{"formula": "Mn₂MgP₂O₈F₂", "sg": "P1", "case": "neutral Mn vacancy (V_Mn) (site 2 of 2), 30-atom supercell, elemental reference states", "xc": "LDA", "remark": "doubtful: it includes the strain energy of another functional's geometry", "defect formation enthalpy ΔH_f [eV]": 6.1}
{"formula": "GaNaK₂I₄", "sg": "P2/m", "case": "substitutional Se impurity at the I site (Se_I) (next to 2 Ga, 3 K and 1 Na), x_Se = 6.25%", "xc": "ωB97X", "net magnetic moment of the simulation cell (spin only) [μB]": 1}
{"formula": "ordered In₀.₈Al₀.₂P₀.₆Sb₀.₂As₀.₂", "sg": "Cm", "xc": "LDA", "remark": "doubtful: it includes the strain energy of another functional's geometry", "enthalpy of formation [eV atom⁻¹]": -0.2}
{"formula": "ordered In₀.₅Al₀.₅Bi", "sg": "I-42d", "case": "(110) slab, 9.3 Å slab", "xc": "rev-vdW-DF2", "theoretical E_g^dir [eV]": 0.406}
{"formula": "Zn₄Pd₃Mn", "sg": "P4/mmm", "xc": "BEEF-vdW", "magnetization M [μB per atom]": 0.4}
{"formula": "NbSiSe", "sg": "P4/nmm", "case": "neutral Nb vacancy (V_Nb), 48-atom simulation cell", "xc": "r2SCAN+D3(BJ)", "average DOS within approximately ±0.4 eV of the Fermi level [states/eV per atom]": 0.352}
{"formula": "NiSe", "sg": "R-3m", "case": "sheet, 1 layer", "xc": "optB86b-vdW", "remark": "doubtful: it includes the strain energy of another functional's geometry", "enthalpy of formation [eV atom⁻¹]": -0.2}
{"formula": "delafossite PdCoO2", "sg": "R-3m", "case": "Pt substituting for Pd, 25% Pt", "xc": "AM05", "average DOS within approximately ±0.4 eV of the Fermi level [states/eV per atom]": 0.306}